First-principles data

A surface Si atom (bonded to 3 Si and 4 Ti, and to Al of the adsorbate; 0.6 Å below the adsorbate-free surface's top heavy atom) beside intact adsorbed AlMe2(OiPr) on pristine (001) facet of C54-type TiSi2 (coverage = 0.64/nm2) was studied in r2SCAN ΔSCF on r2SCAN+rVV10 geometries (remark: its lab check passed, but had no case like this; the thin slab distorts; the surface is metastable, as it has a lower form; a bond of the surface opens), where its core-level Si 2p3/2 binding energy (from the Fermi level, calibrated to one measured line) equals 98.94 eV, its core-level Si 2p3/2 binding-energy shift (relative to the substrate's own line) equals -0.03 eV, its initial-state part of the Si 2p3/2 shift (relative to the substrate's own line) equals -0.15 eV and its final-state (screening) part of the Si 2p3/2 shift (relative to the substrate's own line) equals 0.12 eV.
Within PBEsol ΔSCF on r2SCAN+rVV10 geometries, a Si atom (in C4H12N2Si; bonded to 2 N, and to 2 Ru of the surface) of reacted SiH2(NMe2)2 (split into C4H13N2Si (on Ru) and H (on Ru)) on clean (0001) surface of ruthenium (coverage = 0.99/nm2) (remark: its lab check passed, but had no case like this; other products may be lower) is found to have a core-level Si 2p3/2 binding energy (from the Fermi level, calibrated to one measured line) of 100.11 eV.